Simulation summary

[DFT (r2SCAN)] NiIr4 (space group I4/m), (312) surface: work function = 4.80 eV